Computed values

C24H12B2N4S4 (P-1) was studied in rVV10 (remark: without LO-TO splitting), where its ω_max(Γ) equals 3128 cm⁻¹. Within PBEsol, Li2TlAsI6 (R-3) (remark: without LO-TO splitting) is found to have an ω_max(Γ) of 253 cm⁻¹. Ca2Y3ScO8 (Cm) was studied in MACE-MPA-0 (machine-learned potential) (remark: without LO-TO splitting), where its ω_max(Γ) equals 601 cm⁻¹. Within PET-OMAD-S (machine-learned potential), TiSn3S6Se2 (R-3m) (remark: without LO-TO splitting) is found to have an ω_max(Γ) of 323 cm⁻¹. Within PET-OMAD-S (machine-learned potential), Ir2CuAl4 (R-3m) (remark: without LO-TO splitting) is found to have an ω_max(Γ) of 359 cm⁻¹. Within SevenNet-l3i5 (machine-learned potential), CeTeF (P4/nmm) (remark: without LO-TO splitting) is found to have an ω_max(Γ) of 229 cm⁻¹. Within r2SCAN, HgZnS2 (P63mc) (remark: without LO-TO splitting) is found to have an ω_max(Γ) of 337 cm⁻¹. Within MACE-MPA-0 (machine-learned potential), Ba3Bi2N7 (I4/mmm) (remark: without LO-TO splitting) is found to have an ω_max(Γ) of 452 cm⁻¹.